| compound | case | theory | remark | result |
|---|---|---|---|---|
| bilayer of a-HfO2 on top of a-InGa3Zn2O8 | O atom (bonded to 3 Hf at 2.02 to 2.29 Å; 2.1 Å from the defect's centre; 5.6 Å into the amorphous HfO2 from the other interface) at an O vacancy (charge +2; 5.8 Å into the amorphous HfO2 from the interface) in a stack | HSE06 ΔSCF | atoms' shifts narrowly missed their lab check; one small model of the interface | O 1s CLS vs. mean BE inside defect-free a-HfO2 0.49 eV |
| amorphous InZnO_x (In/Zn = 5/1) | O atom (neighbours In at 2.10 Å (which has 5 O), Zn at 2.10 Å (4 O), In at 2.11 Å (6 O), In at 2.40 Å (6 O); 3.01 Å from the defect) at an O vacancy holding one H (charge +1; as H on metal; the missing O was bonded to 4 In; nearest metals In at 2.0 Å, In at 2.4 Å, In at 2.5 Å, In at 2.7 Å and Zn at 3.1 Å) | r2SCAN ΔSCF | not checked against measurements; a learned potential made the glass; without the cell's charged background, about 0.2 eV higher per unit of positive charge | O 1s XPS binding energy shift vs. the mean over O atoms in the defect-free film 0.23 eV |
| SiO2 on the {0001} faces of 4H-SiC | O atom (bonded to 2 Si at 1.61 to 1.62 Å with an angle of 156°; 3.1 Å from the defect's centre; 2.0 Å into the amorphous SiO2 from the interface at the C face (000-1) of 4H-SiC) at a C dangling bond (backed by three Si) with P in place of the C (charge 0; 0.3 Å into the 4H-SiC from the interface at the C face (000-1) of 4H-SiC) in a stack | PBEsol ΔSCF on HSE06 geometries | atoms' shifts narrowly missed their lab check; one small model of the interface | O 1s BE shift vs. the same atom without the defect -0.18 eV; initial-state contribution to the O 1s core-level shift relative to the same atom without the defect -0.13 eV; ΔE_B^final(O 1s), screening term only, vs. the same atom without the defect -0.05 eV |
| (001)-oriented monoclinic HfO2 on amorphous SiO2 | O atom (bonded to 4 Hf at 2.18 to 2.23 Å; 3.1 Å from the defect's centre; 2.6 Å into the monoclinic HfO2 from the interface) at an O vacancy (charge 0; 0.8 Å into the monoclinic HfO2 from the interface) in a stack | PBEsol ΔSCF on HSE06 geometries | atoms' shifts narrowly missed their lab check; one small model of the interface | O 1s BE shift vs. the same atom without the defect 0.03 eV; initial-state contribution to the O 1s core-level shift relative to the same atom without the defect 0.05 eV; ΔE_B^final(O 1s), screening term only, vs. the same atom without the defect -0.02 eV |
| hexagonal La2O3 | Ti_La center, charge -1, atom: O with 3 La at 2.26 to 2.36 Å, 3.3 Å from the defect | PBEsol ΔSCF on r2SCAN geometries | such values missed their lab check; the ground state's spin is unsure | O 1s XPS chemical shift vs. the equivalent site in the defect-free crystal -0.56 eV; O 1s core-level shift with respect to the site-averaged pristine bulk value -0.44 eV |
| orthorhombic Hf0.5Zr0.5O2 between TiN(111) electrodes with 5.6 more O per nm² | O atom (bonded to 2 Hf at 2.11 to 2.33 Å, 1 Zr at 2.21 Å and 1 La at 2.36 Å; bonded to the added La; 4.1 Å into the orthorhombic Hf0.5Zr0.5O2 from the electrode's outer plane that the polarization points away from) at La on Zr's site (2.9 Å into the orthorhombic Hf0.5Zr0.5O2 from the electrode's outer plane that the polarization points away from) in a stack | PBEsol ΔSCF on r2SCAN geometries | atoms' shifts narrowly missed their lab check; one small model of the interface; the oxide has a head-to-head domain wall; the shift's zero is unsure by a few tenths of an eV | O 1s core-level binding-energy shift relative to the mean line 3 to 5.5 Å from the metal in the defect-free orthorhombic Hf0.5Zr0.5O2 -0.43 eV; initial-state part of the O 1s shift (relative to the mean line 3 to 5.5 Å from the metal in the orthorhombic Hf0.5Zr0.5O2 without the defect) -0.44 eV; final-state (screening) part of the O 1s shift (relative to the mean line 3 to 5.5 Å from the metal in the orthorhombic Hf0.5Zr0.5O2 without the defect) 0.01 eV |
| bare Ni(111) surface | O atom (in CO; bonded to C) of reacted Mo(CO)6 (split into C5MoO5 (on Ni) and CO (on Ni)), coverage 1.20 per nm² | RPBE ΔSCF on r2SCAN+rVV10 geometries | not checked against measurements; other products may be lower | O 1s XPS chemical shift (work function of the adsorbate-free surface added) from O bound to C in gas-phase molybdenum hexacarbonyl -3.95 eV |
| bilayer of a-SiO2 on top of a-InGaZnO4 | O atom (bonded to 1 W at 1.81 Å, 1 Ga at 1.91 Å and 1 In at 2.34 Å; bonded to the added W; 6.3 Å into the amorphous InGaZnO4 from the other interface) at W on Ga's site with added H (charge +4; 6.8 Å into the amorphous InGaZnO4 from the interface) in a stack | PBEsol ΔSCF on HSE06 geometries | atoms' shifts narrowly missed their lab check; one small model of the interface; includes a wider rearrangement of the stack; an unsure alignment | O 1s BE shift vs. the same atom without the defect 1.77 eV; initial-state contribution to the O 1s core-level shift relative to the same atom without the defect 2.01 eV; ΔE_B^final(O 1s), screening term only, vs. the same atom without the defect -0.24 eV |
| hydroxylated α-cristobalite SiO2(101) (single silanols, 4.9 OH/nm²) | O atom (in Cl2HOV; bonded to H and V; accepting an H bond from O) of the adsorbed product of the step O-VCl3* + H2O + H2O → O-VCl2(OH)* + HCl + H2O (earlier: VCl4 binds at O-H and loses Cl as HCl), coverage 0.61 per nm² | HSE06 ΔSCF on r2SCAN+rVV10 geometries | not checked against measurements; the product may have lower forms | ΔBE(O 1s) vs. gas-phase H2O (reference O bonded to 2 H) -1.97 eV |
| HfO2/SiO2 on strained Si0.75Ge0.25(001) lattice-matched in plane to Si | O atom (bonded to 2 Si at 1.64 to 1.65 Å with an angle of 137°; 2.6 Å from the defect's centre; 0.2 Å into the Si0.75Ge0.25 from the Si0.75Ge0.25/SiO2 interface at the channel's lower face) at interstitial H (charge +1; 1.4 Å into the amorphous SiO2 from the Si0.75Ge0.25/SiO2 interface at the channel's lower face) in a stack | HSE06 ΔSCF | atoms' shifts narrowly missed their lab check; one small model of the interface; the alloy is an ordered stand-in; not converged with the cell's size | O 1s BE shift vs. the same atom without the defect 0.30 eV |
| bilayer of a-Al2O3 on top of a-InGaZnO4 | O atom (bonded to 1 Al at 1.76 Å and 2 In at 2.05 to 2.16 Å; 4.2 Å from the defect's centre; 2.0 Å into the amorphous InGaZnO4 from the interface) at an O vacancy with added 2 Cl (charge 0; 0.9 Å into the amorphous InGaZnO4 from the interface) in a stack | PBEsol ΔSCF on HSE06 geometries | atoms' shifts narrowly missed their lab check; one small model of the interface; includes a wider rearrangement of the stack | O 1s CLS vs. mean BE inside defect-free a-InGaZnO4 -0.59 eV; initial-state O 1s CLS vs. the mean line of the defect-free a-InGaZnO4 interior -1.03 eV; final-state contribution to the O 1s core-level shift relative to the mean line inside defect-free amorphous InGaZnO4 0.44 eV |
| bilayer of a-Al2O3 on top of a-InGa3Zn2O8 | O atom (bonded to 1 Al at 1.78 Å, 1 Ga at 1.88 Å and 1 In at 2.23 Å; 2.0 Å from the defect's centre; 0.5 Å into the amorphous InGa3Zn2O8 from the interface) at an O vacancy (charge 0; 0.2 Å into the amorphous InGa3Zn2O8 from the interface) in a stack | HSE06 ΔSCF | atoms' shifts narrowly missed their lab check; one small model of the interface | O 1s CLS vs. mean BE inside defect-free a-InGa3Zn2O8 -0.19 eV |
| amorphous In-Zn oxide (In:Zn = 1:3) | O atom (neighbours Zn at 1.94 Å (which has 4 O), Zn at 1.98 Å (4 O), In at 2.14 Å (5 O), In at 2.49 Å (6 O); 2.4 Å from the defect) at interstitial H (charge -1; as H on metal; nearest metals Zn at 1.7 Å, In at 1.9 Å, Zn at 2.2 Å, In at 2.5 Å and Zn at 2.9 Å) | HSE06 ΔSCF on r2SCAN geometries | not checked against measurements; a learned potential made the glass; usually not the lowest form at this charge; without the cell's charged background, about 0.2 eV higher per unit of positive charge | O 1s XPS binding energy shift vs. the mean over O atoms in the defect-free film -0.54 eV |
| amorphous InGaO_x (In/Ga = 1/2) | O atom (neighbours Ga at 1.80 Å (which has 4 O), Ga at 1.86 Å (5 O), In at 2.33 Å (6 O); 2.6 Å from the defect) at an O vacancy (charge 0; the missing O was bonded to 3 Ga; nearest metals Ga at 1.6 Å, Ga at 2.0 Å, Ga at 2.1 Å, In at 3.3 Å and Ga at 3.4 Å) | r2SCAN ΔSCF | not checked against measurements; a learned potential made the glass; includes a lasting rearrangement of the glass | O 1s XPS binding energy shift vs. the mean over O atoms in the defect-free film -0.32 eV |
| hydroxylated MgO(111) (13.1 bridging OH/nm²) | O atom (in C5H7O2, which has no bond to the surface; bonded to C; accepting 2 H bonds from O; one of 2 alike) of reacted acetylacetone (enol) (split into C5H7O2 (with no bond to the surface) and H (on O)), coverage 1.09 per nm² | PBEsol ΔSCF on r2SCAN+rVV10 geometries | not checked against measurements; other products may be lower | O 1s binding energy shift relative to O bonded to C in gas-phase acetylacetone -2.76 eV |
| amorphous 1:4:1 indium-gallium-zinc oxide | O atom (neighbours Ga at 1.82 Å (which has 4 O), Ga at 1.85 Å (4 O)), defect-free, quenched sample 6 | LAK ΔSCF on r2SCAN geometries | not checked against measurements; a learned potential made the glass | O 1s XPS binding energy shift vs. the mean over O atoms in the defect-free film -0.14 eV |
| orthorhombic Hf0.5Zr0.5O2(100)/amorphous SiO2 stack | O atom (bonded to 1 H at 0.98 Å, 1 Si at 1.82 Å and 1 Hf at 2.20 Å; bonded to the added H; 0.6 Å into the amorphous SiO2 from the interface) at an O vacancy with added H (charge +3; 1.4 Å into the amorphous SiO2 from the interface) in a stack | PBEsol ΔSCF on HSE06 geometries | atoms' shifts narrowly missed their lab check; one small model of the interface; the alloy is an ordered stand-in; includes a wider rearrangement of the stack; atoms move off their sites; the passivant doesn't stay bonded at the defect; includes this model's interface dipole | ΔE_B(O 1s) relative to the mean defect-free o-Hf0.5Zr0.5O2 line 2.42 eV; initial-state term of the O 1s binding-energy shift relative to the average line in the orthorhombic Hf0.5Zr0.5O2 without the defect 1.33 eV; core-hole screening contribution to the O 1s BE shift, referenced to the average over interior sites of defect-free o-Hf0.5Zr0.5O2 1.09 eV |
| amorphous In2O3 | O atom (neighbours In at 2.07 Å (which has 5 O), In at 2.12 Å (6 O), In at 2.20 Å (5 O); 2.66 Å from the defect) at interstitial H (charge -1; as H on metal; nearest metals In at 1.8 Å, In at 2.0 Å, In at 2.9 Å, In at 3.1 Å and In at 3.1 Å) | HSE06 ΔSCF on r2SCAN geometries | not checked against measurements; a learned potential made the glass; usually not the lowest form at this charge; includes a lasting rearrangement of the glass; without the cell's charged background, about 0.2 eV higher per unit of positive charge | O 1s XPS binding energy shift vs. the mean over O atoms in the defect-free film -0.38 eV |
| HfO2 on SiO2/Si(110) | O atom (bonded to 3 Hf at 2.02 to 2.28 Å; 5.2 Å from the defect's centre; 3.2 Å into the amorphous HfO2 from the SiO2/HfO2 interface nearest the channel's lower face) at interstitial H (charge +1; 5.2 Å into the amorphous HfO2 from the SiO2/HfO2 interface nearest the channel's lower face) in a stack | r2SCAN ΔSCF on HSE06 geometries | atoms' shifts narrowly missed their lab check; one small model of the interface; includes a wider rearrangement of the stack; a final state kept from drawing electrons into an empty level | O 1s BE shift vs. the same atom without the defect 1.44 eV |
| amorphous In-Ga-Zn oxide (In:Ga:Zn = 1:1:2) | O atom (neighbours Zn at 1.87 Å (which has 3 O), Zn at 2.06 Å (4 O), In at 2.23 Å (5 O), In at 2.30 Å (5 O); 3.11 Å from the defect) at an O vacancy (charge +2; the missing O was bonded to 2 In and 2 Zn; nearest metals Zn at 2.3 Å, In at 2.3 Å, In at 2.4 Å, Zn at 2.9 Å and Zn at 3.2 Å) | r2SCAN ΔSCF | not checked against measurements; a learned potential made the glass; includes a lasting rearrangement of the glass; without the cell's charged background, about 0.2 eV higher per unit of positive charge | O 1s XPS binding energy shift vs. the mean over O atoms in the defect-free film 0.42 eV |
| amorphous GaZnO_x (Ga/Zn = 2/1) | O atom (neighbours Ga at 1.89 Å (which has 4 O), Ga at 1.91 Å (5 O), Ga at 1.98 Å (5 O), Zn at 2.12 Å (4 O); 3.74 Å from the defect) at an O vacancy (charge +2; the missing O was bonded to 2 Ga and 1 Zn; nearest metals Zn at 2.2 Å, Ga at 2.9 Å, Ga at 3.4 Å, Ga at 3.4 Å and Zn at 3.4 Å) | r2SCAN ΔSCF | not checked against measurements; a learned potential made the glass; includes a lasting rearrangement of the glass; without the cell's charged background, about 0.2 eV higher per unit of positive charge | O 1s XPS binding energy shift vs. the mean over O atoms in the defect-free film 0.00 eV |
| monoclinic HfO2(010) film contacted on both sides by Mo(110) | O atom (bonded to 4 Hf at 2.10 to 2.33 Å; 2.4 Å from the defect's centre; 4.1 Å into the monoclinic HfO2(010) from the electrode's outer plane) at H on O's site (1.8 Å into the monoclinic HfO2(010) from the electrode's outer plane) in a stack | PBEsol ΔSCF on r2SCAN geometries | atoms' shifts narrowly missed their lab check; one small model of the interface; atoms move off their sites; the shift's zero is unsure by a few tenths of an eV | ΔE_B(O 1s) with respect to the mean E_B 3 to 5.5 Å from the metal in monoclinic HfO2(010) without the defect 0.08 eV; initial-state component of the O 1s CLS vs. the mean line in pristine m-HfO2(010) at 3–5.5 Å from the metal 0.13 eV; final-state part of the O 1s CLS vs. the mean line in pristine m-HfO2(010) at 3–5.5 Å from the metal -0.05 eV |
| amorphous 1:3:6 indium-gallium-zinc oxide | O atom (neighbours Ga at 1.83 Å (which has 4 O), Zn at 1.85 Å (3 O), Zn at 2.01 Å (4 O); 2.59 Å from the defect) at an O vacancy (charge 0; the missing O was bonded to 2 Ga and 1 Zn; nearest metals Ga at 1.5 Å, Ga at 1.6 Å, Zn at 2.4 Å, Ga at 3.3 Å and Zn at 3.5 Å) | HSE06 ΔSCF on r2SCAN geometries | not checked against measurements; a learned potential made the glass | O 1s XPS binding energy shift vs. the mean over O atoms in the defect-free film 0.02 eV |
| bilayer of a-HfO2 on top of a-Al2O3 | O atom (bonded to 4 Hf at 2.00 to 2.37 Å; 2.2 Å from the defect's centre; 2.2 Å into the amorphous HfO2 from the interface) at an O vacancy (charge 0; 0.5 Å into the amorphous HfO2 from the interface) in a stack | HSE06 ΔSCF | atoms' shifts narrowly missed their lab check; one small model of the interface | O 1s BE shift vs. the same atom without the defect 0.42 eV |